Computed values

| crystal | symmetry | case | method | remark | result |
|---|---|---|---|---|---|
| first intermediate in the aqueous cleavage of the Si-N bond of Si(NHSiH3)2F-NHSiH3 (a cluster model of silicon nitride) by H2O2 (keeping its O-O bond) | - | 3 further explicit waters, etchant at 1 mol/L, associative path; at this point: adduct | ωB97M-V/SMD//B3LYP-D4 | - | Wiberg bond index (WBI) for the Si-N bond to the departing group 0.67; IAO charge on the central Si atom 1.76 e; leaving-nitrogen IAO charge -1.13 e; Wiberg bond index of the newly formed Si–O bond 0.49 |
| gaseous Rh(O2CH)2⁻ | - | singlet, anion of: bis(formato)rhodium | ωB97X-D3(BJ) | - | net Hirshfeld charge on the Rh atom 0.07 e; Hirshfeld charge on each formato ligand -0.54 e |
| alpha-Si₃N₄ | P31c, No. 159 | Hᵢ center | HSE06 | a lower state may be missing | maximum stable charge state 1 e; lowest stable charge state -1 e |
| the gas-phase dissociative electron attachment e⁻ + TiClBr3 → TiBr3 + Cl⁻ | - | - | CCSD(T)//ωB97X-D3(BJ) | not checked against measurements; some of this molecule's thresholds have a large triples correction | thermodynamic energy threshold E_thr at 0 K 0.49 eV |
| non-crystalline InGaZnO₄ | - | O atom (neighbours Ga at 1.84 Å (which has 4 O), Ga at 1.86 Å (5 O), In at 2.16 Å (5 O); 2.59 Å from the defect) at interstitial H (charge -1; as H on metal; nearest metals Zn at 1.7 Å, In at 1.9 Å, Zn at 2.7 Å, In at 2.9 Å and Ga at 3.3 Å) | r2SCAN | such values missed their lab check; a learned potential made the glass; usually not the lowest form at this charge; includes a lasting rearrangement of the glass | oxygen-17 quadrupolar coupling C_Q 4.53 MHz; electric-field-gradient (EFG) asymmetry η 0.30 |
| the gas-phase dissociative electron attachment e⁻ + AsH2 → AsH⁻ + H | - | - | B2GP-PLYP-D3(BJ)//ωB97X-D3(BJ) | not checked against measurements | thermodynamic energy threshold E_thr at 0 K 1.88 eV |
| In solute atom in the [001]-tilt Σ5 (310) symmetric grain boundary of bcc Mo | - | A = 0.78 nm² per solute | r2SCAN | not checked against measurements | surface segregation energy from a substitutional site in bulk Mo, solute at its most stable site on either fracture surface (negative if bound) -2.78 eV |
| oxygen interstitial (O_i) in amorphous In-Zn oxide with In:Zn = 1:1 | - | peroxide site, bond lengths at q = 0: O–In 2.16 and 2.16 Å on one end, O–Zn 2.01 Å and O–In 2.23 Å on the other | HSE06 | a learned potential made the glass; not checked against measurements, and a related check on crystals missed; a single hole may be bound too weakly; one site in one model | defect correlation energy U_eff -1.27 eV |